First-principles data

compound	space group	case	theory	remark	result
SiI3N(C(CH3)(NCH(CH3)2))(CH(CH3)2) adsorbed on Ni/Si-terminated NiSi(010) (axes b < a < c)	-	-	detailed balance with unit sticking on r2SCAN+rVV10//rev-vdW-DF2	the same calculation in rev-vdW-DF2 missed its lab check on binding energies; the surface itself rearranges; a lower, chelated state may have been missed	log10(k$_{des}$/s⁻¹) at 200 °C 8.4; log10(k$_{des}$/s⁻¹) at 300 °C 10.1; log10(k$_{des}$/s⁻¹) at 400 °C 11.3
LaSi2	I41/amd	interstitial N next to a vacancy of La	PBEsol + defect scattering theory	not checked against measurements	direction-averaged residual resistivity per atomic percent in the dilute limit 26.6 μΩ cm per at.%
initially clean anatase TiO$_{2}$(001) after adsorption of 7.0 HF/nm²	-	1.28 nm² cell	rev-vdW-DF2//r2SCAN+rVV10	a rebuilt layer, which a real surface needn't reach; the starting surface has a lower form	vacuum-level shift ΔE$_{vac}$ from the unmodified surface, with the slab-interior potential as reference 0.27 eV
amorphous InGaZnO4 with 6.9 OH per nm²	-	band of the bend of OH bonded to two Zn (the lower in wavenumber of 2 such; one mode per cell) at the reacting site after the step O-H* + SiH3(NiPr2) → O-SiH3* + HNiPr2, 1.2 nm² cell	rev-vdW-DF2	such values missed their lab check in r2SCAN+rVV10; one small patch, and a learned potential made the glass; the product may have lower forms; less sure, as it couples to atoms that were held	vibrational frequency in the harmonic approximation 720 cm-1
reaction C2* → 2 C* on Al/Co-terminated CoAl(110) precovered with 14.3 Al per nm²	-	0.91 nm² cell	rev-vdW-DF2	this method missed its lab check on clean surfaces' barriers; the surface itself rearranges; the barrier may be too high, as the path starts above the reactants' lowest state	E$_{a}$ of the reverse step, with the products adsorbed apart as the reference 1.75 eV
amorphous SiO2 with 1.4 free OH per nm²	-	etch step (*O)2Si(OH)2 + H2O(g) → (*O)Si(OH)3 + *OH (H2O breaking the Si-O back bond, with a neighbouring group of the surface as the proton's relay; once the site has reacted with 1 H2O), at the Si that starts bonded to O at 1.61, O at 1.62, O at 1.63 and O at 1.63 Å, whose 1.63 Å bond breaks, 1.45 nm² cell	r2SCAN+rVV10	one patch of a glass that a learned potential made; one site of one small amorphous model; the surface is metastable, as it has a lower form	final-state length of the newly formed Si–O bond 1.62 Å; shorter of the two new O-H bond lengths in the product 0.96 Å; r(O-H), longer new bond, product 0.97 Å
the reaction Ru(cymene)(tmm)* → Ru(CH2C(CH)CH2)(cymene)* + H* on Ru(0001) precovered with 5.0 O per nm²	-	1.59 nm² cell, cymene: p-cymene, tmm: trimethylenemethane	r2SCAN+rVV10//rev-vdW-DF2	the same calculation in rev-vdW-DF2 missed its lab check on clean surfaces' barriers; the barrier may be too low, as DFT didn't follow the whole path; any barrier to entering the layer is left out	transition-state level on the energy profile, with the gas-phase reactant as zero -1.31 eV
rutile GeO$_{2}$	P4$_{2}$/mnm, no. 136	substitutional iridium on the germanium site, charge -1, atom: Ge with 6 O at 1.84 to 1.93 Å, 2.9 Å from the defect	HSE06 ΔSCF on r2SCAN geometries	such values missed their lab check	Ge 2p XPS chemical shift relative to the defect-free host -0.62 eV
adsorbate-free TiN(100)	-	ordered monolayer of C6H6O (R-OH → RO* + ½ H2, R = phenyl), 4.48 molecules per nm², 2 per cell	rev-vdW-DF2	-	average number of molecule–surface bonds 1 per molecule; mean bonding distance between oxygen in the molecule and titanium in the surface 1.85 Å
tetragonal P42/nmc ZrO$_{2}$ co-doped with Al on 3.12% of cation sites and H on 1.56% of anion sites	-	stress-free, one quasi-random Zr31AlO63H cell	DFT (r2SCAN)	the same calculation in r2SCAN+rVV10 missed its lab check	total energy relative to the ferroelectric orthorhombic phase (Pca21) 18.2 meV per formula unit
gaseous V(O)Et3	-	name: triethyloxovanadium	ωB97X-D3(BJ)	-	V–O interatomic distance 1.555 Å; V(center)–C(ligand) distance 2.001 Å; smallest C–V–C bond angle 110 degrees; largest ∠C–V–C 112 degrees; smallest angle subtended at vanadium by its carbon and oxygen neighbours 107 degrees; widest C–V–O angle 108 degrees
GaF3(01-12) at its fivefold site	-	ligand transfer F* + Ga(NMe2)3 → NMe2* + GaF(NMe2)2, which hands NMe2 to a top Ga atom (originally bonded to 5 F), 2.01 nm² cell	RPBE//r2SCAN+rVV10	not checked against measurements; other bonds change too	E$_{rxn}$, isolated reactants to isolated products -0.02 eV; desorption energy of the gaseous reaction product 0.10 eV